[HSE06 on r2SCAN geometries] amorphous InGaZnO₄ with a low mass density of 5.53 g cm⁻³, O atom (bonded to 1 In and 2 Zn at 1.88 to 2.15 Å), quenched structure 2, no defects (remark: such values missed their lab check; a learned potential made the glass): ¹⁷O C_Q = 1.82 MHz